Computed values

Compound  Space group  Case  Method  Remark  E_f [eV]
In4Al2N5As  Cm  neutral As-on-In antisite (site 3 of 4), 36-atom cell, from the pure elements  MS1  doubtful: it includes the strain energy of another functional's geometry  1.9
Cd3Zn5Te8  Pmm2  neutral Zn-on-Te antisite (site 2 of 6), 32-atom cell, from the pure elements  r2SCAN meta-GGA  doubtful  3.4
Ta2Pd9Ni  P4/mmm  Ni_Ta^0 center, 48-atom supercell, elemental reference states  optPBE-vdW  doubtful: it includes the strain energy of another functional's geometry  1.3
AuAg5In2  Pbam  V_Au^0 center, 32-atom supercell, elemental reference states  PET-MAD-S 1.6 (machine-learned potential)  -  0.8